Simulation summary

Calculations on Lu4GaNbO10 (Cc) with PBE yield an average distance from the Ga site to its 4 nearest neighbors of 1.881 Å.

With r²SCAN+D3(BJ), we obtain for GaSe (C2/m) an average distance from the Ga site to its 4 nearest neighbors of 2.468 Å.